Task: estimate the DD-RSH-CAM result for antimony on the germanium site (Sb_Ge) in calcium orthogermanate in #62.
Answer: PL band width W(300 K) for hole capture by the 0 state 0.87 eV

Q: What does r²SCAN with spin–orbit coupling give for TiFeCo2 in #123?
A: The magnetocrystalline anisotropy constant is -0.69 MJ/m³ and the magneto-crystalline anisotropy energy E_MCA is -0.071 meV per magnetic atom.